{"compound": "Mg2(BO3)(OH)", "space_group": "No. 4", "method": "hybrid DFT (HSE06)", "calculated least direct gap [eV]": 6.12}
{"compound": "CaCu2ZnO4", "space_group": "No. 131", "method": "hybrid DFT (HSE06)", "calculated least direct gap [eV]": 2.73}
{"compound": "Cu16Fe6O17", "space_group": "No. 5", "method": "hybrid DFT (HSE06)", "calculated least direct gap [eV]": 2.09, "density [g/cm³]": 4.73, "energy above competing phases [meV/atom]": 54}
{"compound": "Ac2MgTiO6", "space_group": "No. 148", "method": "hybrid DFT (HSE06)", "calculated least direct gap [eV]": 5.01}